First-principles data

triclinic yttrium silver sulfide YAgS2 (P1, No. 1) / DFT (r2SCAN) / magnetic moment: 0.00 μB/atom
orthorhombic LaBN2 (Cmc2_1, No. 36) / r²SCAN+rVV10 / magnetic moment: 0.00 μB/atom
ZnCr2O7 (C2/c) / r²SCAN+U / magnetic moment: 0.00 μB/atom
cubic Cs-Pt compound CsPt (Pm-3m, No. 221) / DFT (PBE) / magnetic moment: 0.00 μB/atom
orthorhombic barium disilicate (BaSi2O5) (Pmn2_1, No. 31) / r²SCAN+rVV10 / magnetic moment: 0.00 μB/atom
rhombohedral Th2CN (R-3m, No. 166) / DFT (r2SCAN) / magnetic moment: 0.00 μB/atom
tetragonal lithium lead zinc oxide Li2PbZnO4 (I-42m, No. 121) / r²SCAN+rVV10 / magnetic moment: 0.00 μB/atom
orthorhombic Ca-Th-Bi compound CaThBi4 (Cmcm, No. 63) / r²SCAN+rVV10 / magnetic moment: 0.00 μB/atom